| Compound | Case | Theory | Remark | Isotropic ¹¹⁵In hyperfine coupling [MHz] | Principal ¹¹⁵In hyperfine value (smallest in size) [MHz] | Principal ¹¹⁵In hyperfine value (middle in size) [MHz] | Principal ¹¹⁵In hyperfine value (largest in size) [MHz] |
|---|---|---|---|---|---|---|---|
| a-InGaO (In:Ga = 2:1) | In atom (neighbours O at 2.13, 2.14, 2.17, 2.20, 2.24 and 2.62 Å; nearest metal Ga at 3.01 Å; 4.86 Å from the defect) at an O vacancy holding one H (charge 0; as H on metal; the missing O was bonded to 2 In and 2 Ga; nearest metals Ga at 1.9 Å, Ga at 2.1 Å, In at 2.2 Å, In at 2.6 Å and Ga at 3.4 Å) | r²SCAN | not checked against measurements; a learned potential made the glass; the structure isn't a minimum in HSE06; it may ionize in a larger cell; this method's Ga and In couplings were 30 to 70% too small in two measured radicals; the isotropic part lacks core polarization; this form is never the stable one in HSE06 | 183 | 180 | 180 | 188 |